DFT results

compound  system  functional  remark  result
α-cristobalite SiO2(101) with 4.9 single silanols per nm²  C atom (in C12H21O5Ti; bonded to 3 C and Ti; C-C 1.46 to 1.53 Å, C-Ti 2.18 Å) of the adsorbed product of the step O-Ti(C5Me5)(OMe)2* + O3 → O-Ti(OMe)2(C5Me5O3)* (earlier: Ti(C5Me5)(OMe)3 binds at O-H and loses OMe as MeOH), coverage 0.61 per nm²  PBEsol ΔSCF on r2SCAN+rVV10 geometries  not checked against measurements; the product may have lower forms  core-level C 1s binding-energy shift (relative to C bonded to 3 C and Ti in gaseous Ti(C5Me5)(OMe)3) -0.08 eV
bare m-HfO2(-111) surface  C atom (bonded to 3 H and Al, and to Hf of the surface) of intact adsorbed AlMe3, adsorbate coverage of 0.76 per nm²  r2SCAN ΔSCF on r2SCAN+rVV10 geometries  not checked against measurements  C 1s core-electron binding energy shift (ΔCEBE) relative to C attached to 3 H and Al in an isolated Al(CH3)3 molecule -0.83 eV; initial-state contribution to the C 1s core-level shift relative to C bonded to 3 H and Al in gas-phase AlMe3 0.61 eV; screening contribution to the C 1s CLS relative to gas-phase trimethylaluminum (C bonded to 3 H and Al) -1.44 eV